Computed values

Within r2SCAN+rVV10, monoclinic Mn12Rb7Sb12 (C2/m) is found to have a calculated band gap in the presence of spin-orbit coupling of 0.00 eV.